4H-SiC, interstitial iridium (Ir_i), spin-polarized, total moment 0 μB at charge state +1 and 1 μB at charge state 0 by HISS (remark: this method missed its lab check) => transition level above valence band (+1/0) 2.12 eV, transition level below conduction band (+1/0) 1.56 eV
free-standing InSe monolayer with As at the In site by dielectric-dependent range-separated hybrid r2SCAN (remark: such values missed their lab check) => transition level above valence band (0/-1) 2.70 eV, transition level below conduction band (0/-1) 0.48 eV, transition level relative to the vacuum level (0/-1) -4.25 eV
cubic diamond (C), beryllium at a substitutional site (Be_C), spin-polarized, total moment 3 μB at charge state +1 and 2 μB at charge state 0 by DD-r2SCAN (remark: the spin is unsure) => transition level above valence band (+1/0) 0.22 eV, transition level below conduction band (+1/0) 5.37 eV
B3 AlAs, titanium at the aluminum position (Ti_Al) by G0W0@r2SCAN + r2SCAN relaxation energies (remark: less sure for a partly filled d or f shell; not converged with the cell's size; not checked against measurements) => transition level above valence band (+1/0) 1.21 eV
monoclinic HfO2 (P21/c), rhenium at the hafnium position (Re_Hf), net magnetization 0 μB (q = -3), 1 μB (q = -4), metastable geometry for q = -3 by DFT (r2SCAN) (remark: one charge is never the lowest (negative U); a lower electronic state was found; this method missed its lab check) => transition level above valence band (-3/-4) 3.48 eV, transition level below conduction band (-3/-4) 1.11 eV
β-Si3N4 (P63/m), interstitial oxygen (O_i) by r2SCAN with HSE06 band edges (remark: a lower state may be missing; a charge may not be stable; the carriers may be the host's own; the host's gap may be too narrow) => transition level above valence band (+1/0) 0.11 eV, transition level below conduction band (+1/0) 5.66 eV
alpha-Al2O3, calcium at the aluminum position (Ca_Al) by DD-RSH-CAM (remark: a lower state may be missing; a charge may not be stable; the carriers may be the host's own; the host's gap may be too wide; this method missed its lab check) => transition level above valence band (+1/0) 2.10 eV, transition level below conduction band (+1/0) 7.88 eV
substitutional N on the O site in amorphous In-Ga-O (In:Ga = 3:1), site-averaged value by DFT (r2SCAN) (remark: a learned potential made the glass; not checked against measurements, and a related check on crystals missed) => transition level above valence band (+1/-1) 0.95 eV
free-standing 1T-HfSe2 monolayer with one Hf atom replaced by vanadium by r2SCAN+rVV10 + spin-orbit coupling (remark: such values missed their lab check) => transition level above valence band (-1/-2) 0.86 eV, transition level below conduction band (-1/-2) -0.08 eV, transition level relative to the vacuum level (-1/-2) -4.85 eV
diamond cubic Si (Fd-3m), vacancy of Si next to interstitial Cl, in its lowest form at each charge by hybrid DFT (HSE06) (remark: the spin is unsure) => transition level above valence band (+2/+1) 0.16 eV, pressure coefficient of the transition level's height above the valence band (+2/+1) -1 meV/GPa, pressure coefficient of the transition level's depth below the conduction band (+2/+1) -17 meV/GPa
H on S's site in free-standing monolayer 1T-PtS2 by rev-vdW-DF2 (remark: such values missed their lab check) => transition level above valence band (+1/0) 0.55 eV, transition level below conduction band (+1/0) 1.21 eV, transition level relative to the vacuum level (+1/0) -6.02 eV, transition level above valence band (0/-1) 1.57 eV, transition level below conduction band (0/-1) 0.19 eV, transition level relative to the vacuum level (0/-1) -4.99 eV
InGaZnO4 (P2/m), rhodium at the gallium position (Rh_Ga), ordered cations, spin moment of 0 μB in the +2 charge state and 1 μB in the +1 charge state by hybrid DFT (HSE06) => transition level above valence band (+2/+1) 0.61 eV, transition level below conduction band (+2/+1) 2.41 eV
yttrium atom replacing molybdenum next to a missing sulfur atom in a free-standing 2H-MoS2 monolayer by r2SCAN+rVV10 (remark: such values missed their lab check) => transition level above valence band (+1/0) -0.09 eV, transition level below conduction band (+1/0) 1.85 eV, transition level relative to the vacuum level (+1/0) -6.25 eV, transition level above valence band (0/-1) 0.81 eV, transition level below conduction band (0/-1) 0.96 eV, transition level relative to the vacuum level (0/-1) -5.35 eV
Ge substitutional at the S site of freestanding single-layer 1T-HfS2 by hybrid DFT (HSE06) (remark: such values missed their lab check) => transition level above valence band (0/-1) 1.86 eV, transition level below conduction band (0/-1) 0.32 eV, transition level relative to the vacuum level (0/-1) -5.19 eV, transition level above valence band (-1/-2) 2.20 eV, transition level below conduction band (-1/-2) -0.02 eV, transition level relative to the vacuum level (-1/-2) -4.86 eV
ordered Ge0.25Si0.75 (P-4m2), palladium at the germanium position (Pd_Ge), ordered alloy by hybrid DFT (HSE06) (remark: less sure for a partly filled d or f shell; a charge may not be stable; this method missed its lab check) => transition level above valence band (0/-1) 0.84 eV, transition level below conduction band (0/-1) 0.08 eV
an extra Sr atom in hydrogenated amorphous silicon nitride (SiN:H) with 20% H, mean over cells' lowest sites by DD-PBE0 on r2SCAN geometries (remark: not checked against measurements; the glass is a bond-switching model; the guest binds to a flaw of the glass in some cells; a charge between them is left out, as it didn't stay on the guest) => transition level above valence band (+2/0) 2.95 eV